{"formula": "regular C-C bond with added 2 H near the interface of SiO2 on the polar faces of 4H-SiC (model 4)", "case": "1.1 Å into the 4H-SiC from its (0001) silicon-face interface with SiO₂ (interface 1)", "xc": "HISS", "remark": "one site in one model; a metastable level in HSE06; the defect moves or rebonds away from this site; the same calculation in HSE06 missed its lab check", "transition level above valence band of 4H-SiC (+2/+1) [eV]": 1.16, "transition level above valence band of 4H-SiC (+1/0) [eV]": 0.02}